DFT results

HSE06 on r2SCAN+rVV10 geometries gives polar orthorhombic (Pca21) HfO2 with In on 12.5% of the cation sites and Nb on 12.5% of the cation sites (stress-free, one quasi-random Hf24In4Nb4O64 cell, uniform polarization reversal through the tetragonal structure) (remark: not checked against measurements; the tetragonal structure is no minimum here, so the path may pass by others) an energy barrier to polarisation reversal, ΔE_b of 57.9 meV per formula unit.

DFT (LDA) predicts that Ni-substituted polar orthorhombic HfO₂ with Ni on 3.12% of cation sites and 1.56% of the O sites vacant to compensate it (stress-free, one quasi-random Hf31NiO63 cell) has a mean static relative permittivity at constant strain of 20.7, a low-frequency dielectric constant along [100], the long axis, at constant strain of 18.8, a static dielectric tensor component ε_22 at constant strain of 22.6 and a static dielectric constant along the polar c axis at fixed strain of 20.8.

r2SCAN-D4//ωB97X-D3(BJ) predicts that the gas-phase dissociation Ti(OiPr)4 → Ti(OiPr)3 + OiPr (remark: not checked against measurements) has a dissociation energy at 0 K of 4.20 eV.

RPBE predicts that a regular Si-O bond near the interface of HfO2/SiO2 on Si0.75Ge0.25(001) strained to Si (0.5 Å into the amorphous SiO2 from interface 1, the upper (001) face of Si0.75Ge0.25 against SiO2, total charge 0, reaction: Si-O + NH3 → Si-NH2 + H-O) (remark: one path at one site in one model; not checked against measurements) has an E_IS relative to neutral site + NH₃(g) of -1.25 eV and an apparent activation energy relative to the separated neutral site and gas-phase NH₃ of 2.09 eV.

r2SCAN+rVV10 gives the etch step (*O)3Si(OH) + HF(g) → (*O)3SiF + H2O(g) (HF replacing OH) on α-quartz SiO2(10-10) with 7.6 vicinal silanols per nm² (1.31 nm² cell) a ZPE(TS) − ZPE(adsorbed reactant) of -0.06 eV, a ΔZPE (separated reactants → TS) of 0.03 eV, a zero-point energy correction to the adsorption energy prior to reaction of 0.09 eV and a zero-point vibrational energy (ZPVE) correction to the reaction energy, with reactants and products at infinite separation of 0.00 eV.

ωB97M-V predicts that the gas-phase reaction La(OMe)3 + NH3 → La(NH2)(OMe)2 + MeOH has a magnitude of the imaginary frequency at the transition state of 390 cm⁻¹, a breaking N-H bond length in the transition state of 1.477 Å, a breaking La-O bond length in the transition state of 2.488 Å, an O-H distance of the forming bond at the TS of 1.101 Å and a La-N distance of the forming bond at the TS of 2.495 Å.

CCSD(T)//ωB97X-D3(BJ) gives the gas-phase dissociative ionization e⁻ + SbF4 → SbF3 + F⁺ + 2 e⁻ (remark: not checked against measurements) a reaction threshold energy from thermochemistry at 0 K of 19.02 eV.

PBEsol on r2SCAN+rVV10 geometries predicts that a perovskite (SrHfO₃)_8 cell with La occupying 2 of the Sr positions and 1 more left vacant (lowest arrangement found, stress-free, space group Pm, pseudocubic axes a ≤ b ≤ c) (remark: not checked against measurements) has a site-averaged aa component of the La Born effective charge tensor of 4.22 e, a mean lanthanum dynamical effective charge along the b axis of 3.94 e, an average Born effective charge of La along the c axis of 3.79 e, a site-averaged aa component of the Sr Born effective charge tensor of 2.44 e, a mean strontium dynamical effective charge along the b axis of 2.50 e and an average Born effective charge of Sr along the c axis of 2.64 e.

ωB97M-V/C-PCM//B3LYP-D4 gives the oxidative attack of aqueous HO₂⁻ on the Ge–Si bond of the GeH(GeH₃)(SiH₃)–SiH₃ cluster model of SiGe (3 further explicit waters, etchant at 1 mol/L, multistep oxidation) (remark: this method missed its lab check; no saddle was found, so a constrained structure stands in for it) a ΔG(isolated reactants → transition state 2) for cleavage of the Ge–Si bond at 25 °C of -2.7 kJ mol⁻¹.

r2SCAN+rVV10 gives Hf(NEtMe)4 adsorbed on β-Si3N4(0001) with 6.0 NH2 and 6.0 NH per nm² (coverage 0.67 per nm², intact) a d_min(H···N) for N-H···N hydrogen bonds donated by the surface of 2.31 Å, a largest change in Hf–N bond distance upon adsorption of 0.016 Å and a largest change in C–N bond distance upon adsorption of 0.010 Å.

harmonic transition-state theory on rev-vdW-DF2 gives the reaction TiCl4* → TiCl3* + Cl* on Si-terminated C54-TiSi2(111) precovered with 5.9 Cl per nm² (1.36 nm² cell) (remark: this method missed its lab check on clean surfaces' barriers; the surface itself rearranges; may be too fast, as any rise to the separated fragments isn't counted) a log10 of the reactive sticking coefficient at 300 °C, neglecting site blocking by the layer of -4.4.

r2SCAN+rVV10 gives P42/nmc tetragonal HfO₂ containing 6.25% titanium on the metal sites (clamped to the polar phase's (111) plane at +2% biaxial strain, in its own lowest orientation, one quasi-random Hf30Ti2O64 cell) (remark: the tetragonal cell is distorted, and is tetragonal only on average) an effective coordination number of Ti of 5.1, a mean bond distance of Ti to its bonded neighbours of 1.938 Å, an effective coordination number of Hf of 6.5, a mean bond distance of Hf to its bonded neighbours of 2.129 Å, an effective coordination number of O of 3.2 and a mean bond distance of O to its bonded neighbours of 2.114 Å.

DLPNO-CCSD(T)/CBS//B3LYP-D4 plus ωB97M-V/SMD solvation predicts that Si-Si bond cleavage in SiH₂(SiH₃)-SiH₃ (a cluster model of silicon) by HF₂⁻ in aqueous solution (3 further explicit waters, etchant at 1 mol/L, associative path) (remark: this method missed its lab check; the change with temperature is unreliable; rough, as its top isn't a saddle) has a log10 of the pseudo-first-order Eyring rate constant per bond in s⁻¹ at 80 °C and 1 mol/L etchant of -6.1.

r2SCAN+rVV10 gives one CO molecule in phosphosilicate glass (P/Si molar ratio 0.125, simulated as Si₃₂P₄O₇₄) (at one cell's bottleneck, in a ring of 8 Si and 8 O atoms, centred 1.76 Å from the nearest atom of the undisturbed glass, closest contact C to O 2.41 Å, at the transition state) (remark: the glass is a bond-switching model) a highest harmonic vibrational wavenumber of the guest in the rigid glass of 2140 cm⁻¹, a 2nd highest harmonic normal-mode frequency of the gas species with the glass network fixed of 310 cm⁻¹, a 3rd highest harmonic vibrational wavenumber of the guest in the rigid glass of 270 cm⁻¹, a 4th largest harmonic wavenumber of the guest species with the host immobilized of 190 cm⁻¹ and a 5th largest harmonic wavenumber of the guest species with the host immobilized of 130 cm⁻¹.

DD-PBE0 + transition-state theory with r2SCAN prefactors predicts that amorphous InGaZnO₄ containing an H_i defect (mean over sites) (remark: a learned potential made the glass; not checked against measurements; in r2SCAN it would probably ionise first at some sites) has a log10 hopping rate [s⁻¹], easiest (lowest-E_a) H hop among metals, charge -1, 100 °C of 2.4, a log10 hopping rate [s⁻¹], easiest (lowest-E_a) H hop among metals, charge -1, 250 °C of 5.5 and a log10 hopping rate [s⁻¹], easiest (lowest-E_a) H hop among metals, charge -1, 400 °C of 7.2.

PBE0-D3(BJ)//ωB97X-D3(BJ) gives the H⁺ + Ru + 2e⁻ channel in the electron ionization of gas-phase RuH (remark: not checked against measurements; an atom's spin-orbit lowering may be too small) a reaction threshold energy from thermochemistry at 0 K of 16.20 eV.

r2SCAN+rVV10 predicts that non-polar orthorhombic HfO₂ (space group Pbcn) co-doped with 3.12 cat.% Y and 3.12 cat.% Nb (stress-free, one quasi-random Hf30YNbO64 cell) has an effective coordination number of O of 2.9 and a mean bond distance of O to its bonded neighbours of 2.079 Å.

LAK on r2SCAN geometries predicts that a Ga atom (bonded to 5 O; 3.59 Å from the defect) at interstitial H (charge +1; as a hydroxyl; nearest metals Ga at 2.5 Å, Zn at 2.6 Å, Ga at 2.8 Å, Ga at 3.4 Å and Zn at 3.5 Å) in amorphous Ga-Zn oxide (Ga:Zn = 5:1) (remark: such values missed their lab check; a learned potential made the glass; includes a lasting rearrangement of the glass; the sign means little, as η is near 1) has a C_Q(⁷¹Ga) of 19.5 MHz.

DFT (r2SCAN) predicts that O-site-doped ZnO (P63mc, [I]/([I]+[O]) = 6.25%, N_I = 2.6×10²¹ cm⁻³) (periodic array of neutral dopants, at the undoped r2SCAN lattice, no spin-orbit coupling) (remark: the same calculation in HSE06 missed its lab check; the Fermi level is uncertain) has a Fermi energy measured from the top of the valence band of 2.727 eV and an increase in the optical gap ΔE_g,opt of 1.724 eV.

r2SCAN+rVV10 gives ZB ZnO containing 16.7% sodium and 16.7% aluminum (cation basis) (stress-free, one quasi-random Zn32Na8Al8O48 cell) (remark: not checked against measurements) an energy relative to the wurtzite phase of 2.6 meV per formula unit.

ωB97M-V//ωB97X-D3(BJ) predicts that O⁺ elimination from MoOF₄⁺ in vacuum to yield MoF₄ (remark: not checked against measurements) has a dissociation energy D_0 of 6.11 eV.

PBEsol on r2SCAN+rVV10 geometries predicts that a free-standing (101) slab of tetragonal (P42/nmc) HfO₂ with 6 cation layers (indexed on a 3.6 × 3.6 × 5.2 Å cell, bare, doped with 1 Y for Hf and 1 interstitial H per 45 Å² cell, dopants in the outermost cation layer) (remark: not checked against measurements; the doped film is only metastable) has a solution energy (taking up bixbyite Y2O3 and H2O and giving off monoclinic HfO2) of -1.831 eV per Y and a dopant-induced shift in the vacuum-level step ΔE_vac (dopant side minus far side) of -1.42 eV.

ωB97M-V//ωB97X-D3(BJ) predicts that gaseous SnH2(vinyl) (name: dihydrido(vinyl)tin) has an energy of the optimised cation relative to the vertically ionised molecule of -0.81 eV and an energy change on structural relaxation of the anion after vertical electron attachment of -0.59 eV.

hybrid DFT (HSE06) predicts that interstitial Fe in BN (F-43m) has a shortest Fe–B bond length, q = +2 of 1.81 Å, a shortest Fe–B bond length, q = +1 of 1.77 Å, a shortest Fe–B bond length, q = 0 of 1.77 Å and a shortest Fe–N bond length, q = -1 of 1.68 Å.